Computed values

[ωB97M-V//ωB97X-D3(BJ)] gas-phase dissociative electron attachment e⁻ + HfCp2(NH2)2 → HfCp(NH2)2 + Cp⁻ (remark: not checked against measurements): thermochemical threshold energy at 0 K = 2.25 eV